Computed values

Within r2SCAN meta-GGA, a neutral Te vacancy (next to 3 Cd and 1 Zn) in Cd2SnZn2Te5 (Cm) (30-atom cell, from the pure elements) is found to have a formation energy E_f of 2.61 eV.
Sc4FeBi (C2/c) was studied in DFT (PBEsol), where its atomic volume equals 22.0 Å³ per atom.
tetragonal In4AlP5 (I-4m2, No. 119) was studied in r2SCAN meta-GGA, where its atomic volume equals 24.6 Å³ per atom.
The point defect Sn_Hf in cubic Ti3HfCN3 (Pm-3m, No. 221) (1 in 4) was studied in r2SCAN meta-GGA, where its density of states N(E) averaged over approximately EF ± 0.4 eV equals 0.380 states/eV per atom.
Within r2SCAN+D3(BJ), orthorhombic SrO2(100) (Cmcm, No. 63) (7.7 Å film) is found to have an electron affinity of 1.35 eV.
Cu3AsSe4 (I-42m) was studied in HSE06 hybrid DFT, where its density of states N(E) averaged over approximately EF ± 0.4 eV equals 0.122 states/eV per atom.
triclinic KBr3(001) (P-1, No. 2) (14.0 Å film) was studied in WC, where its IP equals 5.92 eV.
Within GW (G0W0@r2SCAN), tetragonal Sc2CrO6 (I-42m, No. 121) is found to have a median photon energy of the optical transitions of 8.068 eV.
monoclinic Cu2HgGeSSe3(010) (Cm, No. 8) (16.1 Å film) was studied in DFT-LDA (remark: doubtful: it includes the strain energy of another functional's geometry), where its γ_surf equals 0.66 J/m².
Within DFT-LDA, the point defect v_V⁰ in orthorhombic Ta2VRu5 (Pbam, No. 55) (32-atom cell, from the pure elements) (remark: doubtful: it includes the strain energy of another functional's geometry) is found to have a formation energy E_f of 3.84 eV.
Within DFT (PBEsol), Zr substituting for Hf in HfPd6Al (P4/mmm) (1 in 4) is found to have a substitution energy of 0.13 eV.
tetragonal Ag2Cu7(110) (I4/mmm, No. 139) (5.8 Å film) was studied in r2SCAN+SOC, where its density of states N(E) averaged over approximately EF ± 0.2 eV equals 0.280 states/eV per atom.